DFT results

Task: estimate the r2SCAN+D4 result for chalcopyrite silver aluminium selenide.
Answer: formation energy -0.72 eV atom⁻¹

In the lab, MnSiO3 (P-1) shows a formation enthalpy of -315.7 kcal/mol (298 K, crystalline).
Task: estimate the r2SCAN+U result for monoclinic MnSiO$_3$ (manganese metasilicate) (C2/c, monoclinic).
Answer: formation energy -2.71 eV atom⁻¹

Task: estimate the r2SCAN+rVV10 result for trigonal Mg$_3$CaI$_8$ (P-3m1, trigonal).
Answer: formation energy -1.37 eV atom⁻¹

Task: estimate the GGA-PBE result for K4NaMn6Sb6 (I4/mmm).
Answer: formation energy -0.18 eV atom⁻¹

Q: What does r2SCAN+rVV10 give for monoclinic YKSiSe$_4$ (C2/m, monoclinic)?
A: The formation energy is -1.36 eV atom⁻¹.

Q: What does r²SCAN give for antiperovskite TlCa$_3$N?
A: The formation energy is -0.77 eV atom⁻¹.

Task: estimate the r²SCAN result for tetragonal AlZnCsP$_2$ (I-4m2, tetragonal).
Answer: formation energy -0.66 eV atom⁻¹

Q: What does GGA-PBE give for orthorhombic Fe$_2$PrB$_6$ (Pmma, orthorhombic)?
A: The formation energy is -0.40 eV atom⁻¹.